DFT results

compound	system	functional	remark	Ti 2p3/2 CLS relative to the substrate component [eV]
bare TiN(100) surface	surface Ti atom (bonded to 5 N, and to N of the adsorbate; 0.2 Å above the adsorbate-free surface's top heavy atom) beside the adsorbed product of the step NH3 → NH2* + H* (NH3 dissociates at a bond to H), adsorbate coverage of 0.86 per nm²	PBEsol ΔSCF on r2SCAN+rVV10 geometries	its lab check passed, but had no case like this; the program warned about the relaxation's electronic state; the product may have lower forms	0.54
hydroxylated anatase TiO2(001), with 4.7 terminal OH per nm²	Ti atom (in Br2HOTi; bonded to O and 2 Br, and to 2 O of the surface) of the adsorbed product of the step O-TiBr3* + H2O → O-TiBr2(OH)* + HBr (earlier: TiBr4 binds at O-H and loses Br as HBr), coverage 0.78 per nm²	PBEsol ΔSCF on r2SCAN+rVV10 geometries	its lab check passed, but had no case like this; the real surface's full reconstruction is left out; the product may have lower forms; less sure for a transition metal in a compound	-0.56
clean (001)-oriented C54 TiSi2 surface	surface Ti atom (bonded to 8 Si, and to C and Co of the adsorbate; 0.1 Å below the adsorbate-free surface's top heavy atom) beside reacted Co(CO)3(NO) (split into C3CoO3 (on Si and Ti), N (on Si and Ti) and O (on Si and Ti)), adsorbate coverage of 0.64 per nm²	RPBE ΔSCF on r2SCAN+rVV10 geometries	its lab check passed, but had no case like this; the thin slab distorts; the surface is metastable, as it has a lower form; other products may be lower	0.49